Computed values

crystal & case & theory & remark & result \\
\hline
low quartz (SiO2) & boron-vacancy pair (B_Si–V_O), in its lowest form at each charge & HSE06 & not checked against measurements & algebraically smallest eigenvalue of Pij, the elastic dipole tensor, in the +1 charge state with EF at the valence-band edge (positive if the crystal expands) -7.7 eV; intermediate principal value of the force dipole tensor (elastic dipole, positive for dilation of the crystal) in the +1 charge state, EF at the valence band top -3.3 eV; largest principal elastic dipole component, q = +1, Fermi level referenced to and set at the VBM (positive sign for lattice dilation) 3.2 eV \\
a-Si2N2O (NH2: 1.7 nm⁻², OH: 3.4 nm⁻², NH: 3.4 nm⁻²) & reaction Ru(tmm)(CO)3 → Ru(tmm)(CO)2* + CO (Ru(tmm)(CO)3 = tricarbonyl(trimethylenemethane)ruthenium), 1.18 nm² cell, gas at 10 Pa & transition-state theory on ωB97M-V//r²SCAN+rVV10 & r2SCAN+rVV10 missed its lab check on sticking probabilities; its edge-sharing tetrahedra may be unusually reactive; one patch of a glass that a learned potential made; the slab has a lower form; with estimated vibrations & base-10 logarithm of the per-site net rate in s⁻¹ at 150 °C, assuming no competing reactions -11.2; base-10 logarithm of the per-site net rate in s⁻¹ at 250 °C, assuming no competing reactions -9.1; base-10 logarithm of the per-site net rate in s⁻¹ at 350 °C, assuming no competing reactions -7.6; base-10 logarithm of the per-site net rate in s⁻¹ at 450 °C, assuming no competing reactions -6.5 \\
dissociation of an isolated GeH2Cl molecule into GeHCl and H⁻ upon capture of a free electron & - & B2GP-PLYP-D3(BJ)//ωB97X-D3(BJ) & not checked against measurements & thermochemical onset at 0 K 1.36 eV \\
amorphous HfO2 film surface with an areal OH density of 6.7/nm² & reaction C3H7O* → C3H6 + O* + H* at a full inhibitor layer of isopropanol (bound by iPrOH + OH* → C3H7O* + H2O; 5.0 per nm²), 1.19 nm² cell & r²SCAN+rVV10 & one patch of a glass that a learned potential made & H–O separation at the saddle point for the bond that forms 1.33 angstrom; dTS(O–C) of the bond cleaved in the reaction 2.21 angstrom; dTS(C–H) of the bond cleaved in the reaction 1.28 angstrom; TS imaginary frequency (lower bound) 833 1/cm \\
acidic Ta–O hydrolysis (cluster: TaO(OH)2-OTaO(OH)2, model for: Ta2O5, etchant: aq. H3O⁺) & 6 further explicit waters, etchant at 1 mol/L, hydrolysis & PBE0-D3(BJ)/SMD//B3LYP-D4 & this method missed its lab check; the metal has fewer neighbors than in many solids, so may react far more easily than its film; the metal may hold too few waters; ωB97M-V's barriers on metals are below measured ones; forms with a further bridge, which can be much lower, were left out & overall free-energy barrier ΔG‡ (25 °C, largest climb from the reactants or any earlier minimum) 85.3 kJ mol⁻¹; log10 of the Eyring rate constant per bond (s⁻¹) at 25 °C and 1 M etchant -2.2 \\
H-terminated Si0.5Ge0.5(100)-(2×1) (one H per dimer atom) & Hf atom (in Cl3Hf; bonded to 3 Cl, and to Si of the surface) of the adsorbed product of the step Si-H* + HfCl4 → Si-HfCl3* + HCl, coverage 0.82 per nm² & r²SCAN on r²SCAN+rVV10 geometries & one random arrangement of the alloy; the product may have lower forms; less sure, as electrons probably drifted into a level that the hole pulls down & Bader charge of Hf with the core hole (hole charge included) 1.81 e; screening electrons gained by the adsorbate with the core hole (Bader count, which overstates charge transfer) 0.77 \\
Mg solute at the Σ9(221)[1-10] STGB in fcc Cu & one solute atom per 0.77 nm² & RPBE & only its sign in r2SCAN was checked against measurements & Rice-Wang embrittlement energy per solute atom, signed negative for embrittlers and positive for cohesion enhancers, solute not redistributed after cleavage -0.06 eV \\
amorphous indium gallium zinc oxide with an atomic ratio of In:Ga:Zn = 1:3:6 & Ga atom (with a share of the trapped electrons; neighbours O at 1.85, 1.94 and 1.97 Å; nearest metal Ga at 2.58 Å; 1.32 Å from the defect) at an O vacancy (charge 0; the missing O was bonded to 2 Ga and 1 Zn; nearest metals Ga at 1.3 Å, Ga at 1.3 Å, Zn at 3.0 Å, Zn at 3.0 Å and Zn at 3.5 Å) & HSE06 ΔSCF on r²SCAN geometries & not checked against measurements; a learned potential made the glass; includes a lasting rearrangement of the glass & Ga 2p chemical shift in binding energy, referenced to the average of all Ga sites in the defect-free film -0.48 eV \\
amorphous InGaZnO4 quenched at 3 K/ps & Zn atom (bonded to 4 O; 3.74 Å from the defect) at an O vacancy holding two H (charge +2; as one H on metal and a hydroxyl; the missing O was bonded to 2 In, 1 Ga and 1 Zn; nearest metals Ga at 1.9 Å, Zn at 2.1 Å, In at 2.3 Å, In at 2.5 Å and Zn at 3.3 Å) & r2SCAN & such values missed their lab check; a learned potential made the glass & ⁶⁷Zn C_Q -11.4 MHz; η (EFG) 0.44 \\
O vacancy with added H and F near the interface of amorphous Al2O3 on bixbyite In2O3(001) & 0.1 Å into the amorphous Al2O3 from interface 1 & HISS & one site in one model; a nearby site is lower; a lower state of another sort isn't counted; a lower structure may be missing; not checked against measurements & passivation reaction energy (negative if exothermic) exchanging atoms with H2 molecules and F2 molecules (Fermi level at mid-gap of bixbyite In2O3) -5.61 eV; passivation reaction energy (negative if exothermic) from HF (Fermi level at mid-gap of bixbyite In2O3) -2.57 eV \\
(OH + H)/Si(100)-(2×1) (1 OH and 1 H per dimer, all OH on the same side of the row) & MoO2Cl2 adsorbed, 1.18 nm² cell & rev-vdW-DF2//r²SCAN+rVV10 & not checked against measurements & molecular adsorption energy, E(surface + molecule) − E(surface) − E(molecule) -0.83 eV \\
amorphous In-Ga-Zn oxide (In:Ga:Zn = 10:1:1) & Zn atom (bonded to 4 O at 1.91 to 2.04 Å), defect-free, quenched sample 4 & r²SCAN with semicore states & such values missed their lab check; a learned potential made the glass; the sign means little, as η is near 1 & ⁶⁷Zn C_Q -17.4 MHz \\